First-principles data

DFT (PBEsol) run on K1 Ni2 Te2 [I4/mmm] finished: lowest optical phonon at the zone centre (negative if imaginary) = 35.97 cm⁻¹
DFT (PBEsol) run on Pd2 Pt6 Ru1 [Immm] (remark: doubtful) finished: energy of formation = 0.02 eV per atom
rev-vdW-DF2 run on Co3 Fe7 Ni3 Pd1 [P4mm] finished: net moment = 1.81 μB per atom
mBEEF run on Co1 O6 Pb2 V1 [Fm-3m], using the Pb2CoNbO6 cell parameters (remark: doubtful: the cells may be in different spin or electronic states, so their differences needn't come from the stated change) finished: net moment = 0.40 μB per atom
MACE-MPA-0 (machine-learned potential) run on Nb2 Ti3 V2 [C2/m] (remark: without LO-TO splitting) finished: top optical phonon = 222 cm⁻¹
DFT (PBEsol) run on Mg1 Mn1 Ru2 [R-3m], biaxially strained by +1.5% in the (0001) plane finished: lattice constant a = 4.293 Å, lattice constant c = 10.23 Å, density = 8.584 g/cm³, mean distance to the nearest neighbour = 2.549 Å, shortest distance from Mg to its first shell of neighbours = 2.574 Å, longest distance from Mg to its first shell of neighbours = 2.616 Å
PET-OMAD-S (machine-learned potential) run on Si8 Ta5 W1 [Amm2] finished: bulk modulus = 183 GPa
MACE-MPA-0 (machine-learned potential) run on Cs1 Sb2 Tl1 Zn2 [P-3m1] finished: energy of formation = -0.22 eV per atom
DD-PBE0 run on C10H6Cl2N4 [P-1] finished: theoretical band gap = 3.76 eV
DFT (LDA) run on Al4 S3 Se1 [P1], using the Ga4SeS3 cell parameters (remark: doubtful) finished: mean electron mass = 0.42 electron masses
DFT (PBEsol) run on N4 Ti4 V1 [I4/m] (remark: without LO-TO splitting) finished: top optical phonon = 675 cm⁻¹
DFT (PBEsol) run on Mg2 Pb5 Se2 Te5 [R3m], biaxially strained by +1.5% in the (0001) plane finished: volume = 30.1 Å³ per atom